Computed values

* bare InP(110), etch step *In + *PH2 + HCl(g) → *In-Cl + PH3(g) (HCl turning PH2 into PH3; once the site has reacted with 2 HCl), 1.47 nm² cell: r²SCAN+rVV10 (remark: the reference surface relaxed to a lower form) In-Cl separation at the saddle point (bond formed in the reaction) 2.84 angstrom, P-H separation at the saddle point (bond formed in the reaction) 1.80 angstrom, interatomic Cl-H distance in the activated complex (bond cleaved by the reaction) 1.50 angstrom, P–In distance at the saddle point, shorter of two bonds broken by the reaction 2.54 angstrom, P–In distance at the saddle point, longer of two bonds broken by the reaction 4.21 angstrom, lower bound for the TS imaginary mode (magnitude) 246 1/cm
* formation of Al* and CH$_{3}$CH(CH$_{3}$)O* from Al(CH$_{3}$CH(CH$_{3}$)O)* over the Al-terminated (110) facet of Al$_{3}$Ti: harmonic transition-state theory on r²SCAN+rVV10//rev-vdW-DF2 (remark: the same calculation in rev-vdW-DF2 missed its lab check on barriers; may include the slab's own magnetism) log₁₀ of the forward rate constant k$_{f}$ (s⁻¹) at 200 °C 6.5, log₁₀ of the forward rate constant k$_{f}$ (s⁻¹) at 300 °C 7.4, log₁₀ of the forward rate constant k$_{f}$ (s⁻¹) at 400 °C 8.1, log10 of the reverse rate coefficient in s⁻¹ per surface site at 300 °C, for unit coverages of the reacting species 7.6
* gas-phase reaction Ni(EtCp)2 + H2O → Ni(EtCp)(OH) + EtCpH: transition-state theory on ωB97M(2)//PBE0-D3(BJ) (remark: not checked against measurements; the barrier from the reactants' complex may be much higher) log10 of the pseudo-first-order rate constant in s⁻¹ at 100 Pa of co-reactant and 200 °C -12.3, log10 of the pseudo-first-order rate constant in s⁻¹ at 100 Pa of co-reactant and 300 °C -9.8, log10 of the pseudo-first-order rate constant in s⁻¹ at 100 Pa of co-reactant and 400 °C -8.0
* InGaZnO$_{4}$ in the amorphous phase, O atom (bonded to 2 In and 1 Ga; 2.67 Å from the defect) at interstitial H (charge -1; as a hydroxyl; nearest metals Zn at 2.6 Å, Zn at 2.7 Å, In at 2.7 Å, Ga at 3.1 Å and Ga at 3.3 Å): LAK on r²SCAN geometries (remark: such values missed their lab check; a learned potential made the glass; metals trap two of the electrons, and in HSE06 such forms are almost never as stable as charge +1; includes a lasting rearrangement of the glass) nuclear quadrupole coupling constant C_Q of ¹⁷O 4.94 MHz
* charge-compensated Li-doped tetragonal ZrO$_{2}$ (P42/nmc) with Li on 6.25% of cation sites and vacancies on 4.69% of O sites, 0 GPa, Zr$_{30}$Li$_{2}$O$_{61}$ quasirandom supercell, single configuration: r²SCAN+rVV10 volume per cation site 33.34 Å^3
* polar orthorhombic (Pca21) HfO2 with Sr on 3.12% of the cation sites and compensating vacancies on 1.56% of the O sites, clamped to the polar phase's (001) plane at -2% biaxial strain, in its own lowest orientation, one quasi-random Hf31SrO63 cell: LDA (remark: not checked against measurements) total energy relative to the ferroelectric orthorhombic (Pca2_1) film -24.5 meV per formula unit
* a-In–Ga–Zn–O with cation ratio In:Ga:Zn = 5:1:6, O atom (bonded to 1 In and 2 Zn; 3.68 Å from the defect) at interstitial H (charge +1; as a hydroxyl; nearest metals Zn at 2.5 Å, In at 2.6 Å, In at 2.7 Å, In at 3.1 Å and Ga at 3.2 Å): HSE06 on r²SCAN geometries (remark: such values missed their lab check; a learned potential made the glass) nuclear quadrupole coupling constant C_Q of ¹⁷O 4.94 MHz
* one adsorbed Ru atom on a (110)-oriented Cu substrate compressed by 1.5% along both in-plane directions: transition-state theory on PBEsol with r²SCAN+rVV10's prefactor (remark: not checked against measurements; the prefactor is assumed, and may be tenfold off) jump rate per path along the easiest diffusion direction at 25 °C 1.1e+08 s⁻¹, jump rate per path along the easiest diffusion direction at 100 °C 9.3e+08 s⁻¹, jump rate per path along the easiest diffusion direction at 250 °C 1.1e+10 s⁻¹, jump rate per path along the easiest diffusion direction at 400 °C 4.3e+10 s⁻¹
* H-terminated Si(001)-(2×1), band of the rock of BH2 bonded to Ge and Si (mixed with the bend of SiH bonded to three Si; one mode per cell) at the reacting site after the step BH3(g) + H* → BH2* + H2(g) (at a surface Ge atom next to Si), A$_{cell}$ = 2.4 nm²: r²SCAN+rVV10 (remark: not checked against measurements; this method's intensities are noisy on Si and Ge, and weak ones by twofold or more; the product may have lower forms) IR band intensity per simulation cell (electric field along the surface normal) 0.2 km/mol
* ZnEt2 adsorbed on fluorinated rutile TiO2(110), with 5.2 terminal F and 5.2 bridging F per nm², molecular adsorption, coverage 0.87 nm⁻²: RPBE-D3//r²SCAN+rVV10 (remark: not checked against measurements; the program warned about an electronic state; the gap nearly closes, so it's sensitive to the cell and method; depends on the slab's thickness; the surface is metastable, as it has a lower form; at best metastable, as a reacted form is lower in r2SCAN+rVV10) E$_{ads}$ (negative for stable adsorption) -1.02 eV
* amorphous MoO3 with 4.1 OH per nm² (a model of molybdenum's native oxide), tetrakis(dimethylamido)hafnium adsorbed, 1.46 nm² cell: transition-state theory on r²SCAN+rVV10 (remark: not checked against measurements; an electron probably moves on adsorption; one patch of a glass that a learned potential made) k$_{B}$ T² d ln k$_{des}$/dT for molecular desorption at 250 °C 2.07 eV, log10 of the attempt frequency for molecular desorption in s⁻¹ at 250 °C 20.4, log10 k$_{des}$ (k$_{des}$ in s⁻¹) for desorption of the intact molecule at 150 °C -4.3, log10 k$_{des}$ (k$_{des}$ in s⁻¹) for desorption of the intact molecule at 250 °C 0.5, log10 k$_{des}$ (k$_{des}$ in s⁻¹) for desorption of the intact molecule at 350 °C 3.7, log10 k$_{des}$ (k$_{des}$ in s⁻¹) for desorption of the intact molecule at 450 °C 5.9
* hydroxylated MgO(111), with 13.1 bridging OH per nm², band of the bend of OH bonded to three Mg and Mo (the lower in wavenumber of 2 such; one mode per cell) at the reacting site after the step O-H* + MoO2Cl2 → O-MoO2Cl* + HCl, A$_{cell}$ = 0.9 nm²: rev-vdW-DF2 (remark: such values missed their lab check in r2SCAN+rVV10; the product may have lower forms) harmonic vibrational frequency 788 1/cm
* amorphous SiO$_{2}$ with 4.1 OH per 100 Å² of surface, reaction [C2HN3]H* + RuO4 → [C2HN3]ORuO2(OH)* at a full inhibitor layer of 1,2,4-triazole (bound by triazole + OH* → C2H2N3* + H2O; 3.4 per nm²), lateral cell area 1.45 nm², under 10 Pa of gas: transition-state theory on r²SCAN+rVV10 (remark: not checked against measurements; one patch of a glass that a learned potential made; the slab has a lower form; with estimated vibrations) log10 of the net rate per site in s⁻¹ at 150 °C, ignoring competing reactions -7.3, log10 of the net rate per site in s⁻¹ at 250 °C, ignoring competing reactions -5.9, log10 of the net rate per site in s⁻¹ at 350 °C, ignoring competing reactions -4.9
* the gas-phase dissociation GeCl2(NEtMe) → GeCl2 + NEtMe: B2GP-PLYP-D3(BJ)//ωB97X-D3(BJ) (remark: not checked against measurements) D_0 1.29 eV
* gaseous Al(nPr)Cl, name: chloro(propyl)aluminium: ωB97X-D3(BJ) zero point energy (ZPE) 2.587 eV
* 4H-SiC, Bi-on-Si substitution, 4H polytype, +1 charge state at the silicon h site: HSE06 (remark: from a small supercell, whose images affect the defect strongly) on-site spring constant k$_{min}$ of bismuth in the most compliant direction 28.2 eV/Å², middle eigenvalue of the on-site force-constant matrix of Bi 29.0 eV/Å², on-site force constant of Bi along the stiffest direction 29.0 eV/Å²
* amorphous HfO$_{2}$ with 6.7 OH per 100 Å² of surface, reaction O-H* + Hf(NMe2)4 → O-Hf(NMe2)3* + HNMe2 (Hf(NMe2)4 = tetrakis(dimethylamido)hafnium) at a full inhibitor layer of hexafluoroacetylacetone (enol) (bound by Hhfac + OH* → C5HO2F6* + H2O; 2.5 per nm²), lateral cell area 1.19 nm², under 10 Pa of gas: transition-state theory on HSE06-D3(BJ)//r²SCAN+rVV10 (remark: not checked against measurements; a surface atom is drawn up, over an unknown barrier; an unconfirmed saddle; one patch of a glass that a learned potential made; with estimated vibrations) log10 of the net rate per site in s⁻¹ at 150 °C, ignoring competing reactions -28.6, log10 of the net rate per site in s⁻¹ at 250 °C, ignoring competing reactions -24.2, log10 of the net rate per site in s⁻¹ at 350 °C, ignoring competing reactions -21.2
* amorphous indium gallium zinc oxide (In:Ga:Zn = 1:2:1 in atomic ratio) with interstitial oxygen, at a site where it rests at charge 0 as a peroxide ion, with O bonded to In at 2.14 Å, In at 2.20 Å, and O bonded to Zn at 2.01 Å, Zn at 2.21 Å, In at 2.25 Å: HSE06 (remark: a learned potential made the glass; not checked against measurements, and a related check on crystals missed; one site in one model) transition level ε(0/2-) measured from the VBM 1.95 eV
* H$_{2}$S on Ir(111) precovered with 0.25 ML O in fcc sites, (2×2) cell, molecular adsorption, coverage 0.98 nm⁻²: rev-vdW-DF2 shortest adsorbate–surface S–Ir distance 2.35 angstrom
* bare Ru(0001), reaction Hf(NMe2)4 → C8H23HfN4* + H* (by C-H scission; Hf(NMe2)4 = tetrakis(dimethylamido)hafnium) at a full inhibitor layer of aniline (bound by aniline → C6H6N* + ½ H2; 1.9 per nm²), less one molecule per cell,, 1.57 nm² cell, gas at 10 Pa: transition-state theory on optB88-vdW//r²SCAN+rVV10 (remark: not checked against measurements; with estimated vibrations) log10 of the net rate per site in s⁻¹ at 150 °C, ignoring competing reactions 4.1, log10 of the net rate per site in s⁻¹ at 250 °C, ignoring competing reactions 4.1, log10 of the net rate per site in s⁻¹ at 350 °C, ignoring competing reactions 4.0
* (001)-oriented SrMoO$_{3}$/P4mm-PbZr$_{0.5}$Ti$_{0.5}$O$_{3}$/SrMoO$_{3}$ heterostructure with SrO-terminated electrodes under short-circuit boundary conditions, 17 cation planes thick, ending in (Zr,Ti)O2, ordered alloy, cubic perovskite SrMoO3 strained to fit the film, abrupt single-domain model: r²SCAN+rVV10 (remark: not checked against measurements) min. principal electrode strain for lattice matching to the film (tensile > 0) 0.2 %, first principal strain ε$_{1}$ of the electrode lattice-matched to the film (tension positive) 0.2 %
* a 5-atom Au cluster on W(110), lowest form found, unreacted with the surface: r²SCAN+rVV10 (remark: this method missed its lab check) E$_{b}$/n relative to isolated adatoms (positive = attractive) 0.05 eV, formation energy per metal atom (reference: bulk metal) -0.44 eV, cluster binding energy per atom with respect to atoms in vacuum (> 0 if bound) 4.25 eV, E_3 + E_2 − E$_{N}$ (adsorbed clusters, N the total number of atoms) 0.10 eV
* c-In$_{2}$O$_{3}$, O interstitial next to a Hf-on-In substitution, charge +1, on the In site with 6 O at 2.13 to 2.23 Å, atom: O with 1 O at 1.48 Å, 1 Hf at 2.08 Å and 1 In at 2.13 Å, part of the defect: PBEsol ΔSCF on r²SCAN geometries (remark: such values missed their lab check) binding-energy shift of the O 1s photoemission peak from its position in the defect-free material 2.45 eV
* WC-type MoP: PBEsol (remark: not checked against measurements) spin-summed Fermi surface area 27.8 Å⁻², mean Fermi velocity v$_{F}$ 6.95 ×10⁵ m/s, density of states at the Fermi level 0.380 states/(eV atom)